formula; space group; theory; remark; formation energy [eV/atom]; measured
ordered TaW0.5Mo0.5P2; Cm, No. 8; r²SCAN; -; -0.76; -
ordered NiGe0.5Si0.5; P21/m, No. 11; r²SCAN; -; -0.37; -
VW2Si4Ge2; Cm, No. 8; r²SCAN; -; -0.19; -
Sr2TiSnO6; P4/mmm, No. 123; r²SCAN; doubtful: it includes the strain energy of another functional's geometry; -2.99; -
TaSnSe2S2; Pm, No. 6; PET-MAD-S 1.6 (machine-learned potential); doubtful: it includes the strain energy of another functional's geometry; -0.73; -
W2MoS3Se3; Cm, No. 8; LDA; doubtful: it includes the strain energy of another functional's geometry; -0.85; -
CoNiCuSn; P21/m, No. 11; PBE; -; 0.00; -
CaSn; Cmcm; LDA; -; -0.74; formation enthalpy -38 kcal/mol (298 K)
TiVO4; P-421m; r²SCAN+D3(BJ)-ATM; doubtful: it includes the strain energy of another functional's geometry; -2.96; -
LaYO3; P3m1, No. 156; SevenNet-l3i5 (machine-learned potential); -; -3.44; -
PtSn4; Ccce, No. 68; PET-OMat-S (machine-learned potential); -; -0.29; -
ordered Mg0.5Cd0.5SnO3; R3, No. 146; RPBE; -; -1.61; -
NbSn2; Fddd, No. 70; PBE; -; -0.13; -
ordered SnTe0.5S0.5Se; P2/m, No. 10; PBE+D3(BJ); -; -0.31; -
AgMg2GaS4; Pmn21, No. 31; r²SCAN; -; -1.15; -
In6Ga2As7N; Pm, No. 6; PET-MAD-S 1.6 (machine-learned potential); -; -0.25; -